Simulation summary

DFT-r2SCAN gives an O atom (bonded to 3 Ga; 3.22 Å from the defect) at interstitial H (charge -1; as H on metal; nearest metals In at 1.8 Å, Zn at 2.0 Å, In at 2.8 Å, Ga at 2.9 Å and Zn at 3.2 Å) in amorphous oxide with a metal composition of In:Ga:Zn = 1:3:2 (remark: such values missed their lab check; a learned potential made the glass; usually not the lowest form at this charge) a ¹⁷O quadrupolar coupling constant C_Q of 5.41 MHz and an electric-field-gradient (EFG) asymmetry η of 0.12.

LAK on r2SCAN geometries gives an O atom (bonded to 2 In and 2 Zn; 3.62 Å from the defect) at an O vacancy (charge 0; the missing O was bonded to 2 In, 1 Ga and 1 Zn; nearest metals In at 1.5 Å, In at 1.7 Å, Ga at 2.3 Å, Zn at 2.9 Å and Ga at 3.4 Å) in amorphous oxide with a metal composition of In:Ga:Zn = 3:1:2 (remark: such values missed their lab check; a learned potential made the glass; includes a lasting rearrangement of the glass) a ¹⁷O quadrupolar coupling constant C_Q of 2.48 MHz.